Q: What does DFT (r2SCAN) give for Pd2Si on a GaP(100) substrate?
A: The interface energy per unit area is 1.05 J/m^2.

Task: estimate the DFT (r2SCAN) result for the (210) surface plane of MgSc3N [Pm-3m].
Answer: work function Φ 3.0 eV

Q: What does r2SCAN+rVV10 with HSE06 band edges give for MoTeS/PtSTe bilayer?
A: The conduction-band edge of the top layer above that of the bottom layer is -0.794 eV.

Task: estimate the r2SCAN+rVV10 result for Al2Mg5Te8 [I-4m2].
Answer: average volume per atom 33 Å^3/atom

Q: What does r2SCAN+rVV10 give for Fm-3m CsF(100) with a P6_3/mmc MoTe2(0001) overlayer?
A: The interfacial work of separation is 0.231 J/m^2, the minimum atom–atom distance between film and substrate is 3.98 Å and the interface dipole is 0.191 eV.

Task: estimate the r2SCAN+rVV10 result for Fm-3m NdSb(100) with a Fm-3m LaS(100) overlayer.
Answer: interfacial work of separation 0.896 J/m^2, minimum atom–atom distance between film and substrate 3.26 Å and ΔΦ (film relative to the substrate) -1.91 eV

Task: estimate the DFT (r2SCAN) result for Ga on Cd2SeTe(001).
Answer: interface energy per unit area 0.353 J/m^2

Q: What does TASK give for SO2 [Aea2]?
A: The calculated offset of the lowest direct gap above the band gap from the TASK meta-GGA is 0.76 eV.